Compound  Case  Method  Remark  d(Hf_ads–W_surf), shortest [angstrom]  d(N_ads–W_surf), shortest [angstrom]  Δd_max(Hf–N)/d0 upon adsorption [%]  sum of the Bader net atomic charges over the adsorbed molecule [e]
clean W(110)  tetrakis(ethylmethylamido)hafnium adsorbed, 1.13 nm² surface unit cell  r²SCAN+rVV10  crowded by its periodic images  3.00  2.31  7  -0.41